Within r2SCAN, lanthanum scandium gallium garnet (Ia-3d, cubic) is found to have a bulk/shear modulus ratio of 2.04, a longitudinal sound velocity of 6.66 km/s, a S-wave velocity V$_{S}$ of 3.63 km/s, an average speed of sound of 4.05 km/s, a Debye temp. of 509 K and a κ$_{min}$ of 1.4 W/(m K).
Within r2SCAN, ScHfRu2 (Fm-3m) (remark: metallic, and in good metals electrons carry most of the heat) is found to have a bulk/shear modulus ratio of 2.09, a longitudinal sound velocity of 5.31 km/s, a S-wave velocity V$_{S}$ of 2.87 km/s, an average speed of sound of 3.20 km/s, a Debye temp. of 374 K and a κ$_{min}$ of 0.95 W/(m K).
Within r2SCAN+rVV10, Ga$_{2}$TeSe$_{2}$ (I4$_{1}$md, tetragonal) is found to have a bulk/shear modulus ratio of 1.41, a longitudinal sound velocity of 3.31 km/s, a S-wave velocity V$_{S}$ of 2.00 km/s, an average speed of sound of 2.21 km/s, a Debye temp. of 216 K and a κ$_{min}$ of 0.44 W/(m K).
Within r2SCAN+U, ScVF$_{7}$ (Cmcm, orthorhombic) is found to have a bulk/shear modulus ratio of 2.97, a longitudinal sound velocity of 6.37 km/s, a S-wave velocity V$_{S}$ of 3.07 km/s, an average speed of sound of 3.45 km/s, a Debye temp. of 440 K and a κ$_{min}$ of 1.3 W/(m K).
Within r2SCAN, NiPt4Cu3 (I4/mmm) (remark: metallic, and in good metals electrons carry most of the heat) is found to have a bulk/shear modulus ratio of 3.05, a longitudinal sound velocity of 4.45 km/s, a S-wave velocity V$_{S}$ of 2.12 km/s, an average speed of sound of 2.39 km/s, a Debye temp. of 299 K and a κ$_{min}$ of 0.86 W/(m K).
MnPS (P2$_{1}$/c, monoclinic) was studied in r2SCAN, where its bulk/shear modulus ratio equals 1.33, its longitudinal sound velocity equals 7.11 km/s, its S-wave velocity V$_{S}$ equals 4.36 km/s, its average speed of sound equals 4.81 km/s, its Debye temp. equals 582 K and its κ$_{min}$ equals 1.5 W/(m K).
Sn$_{3}$As$_{2}$Te$_{2}$S$_{4}$ (R-3m, rhombohedral) was studied in r2SCAN+rVV10, where its bulk/shear modulus ratio equals 1.66, its longitudinal sound velocity equals 3.82 km/s, its S-wave velocity V$_{S}$ equals 2.21 km/s, its average speed of sound equals 2.45 km/s, its Debye temp. equals 250 K and its κ$_{min}$ equals 0.54 W/(m K).
Within r2SCAN, NaAlP$_{2}$S$_{6}$ (Fdd2, orthorhombic) is found to have a bulk/shear modulus ratio of 1.68, a longitudinal sound velocity of 4.34 km/s, a S-wave velocity V$_{S}$ of 2.50 km/s, an average speed of sound of 2.78 km/s, a Debye temp. of 288 K and a κ$_{min}$ of 0.63 W/(m K).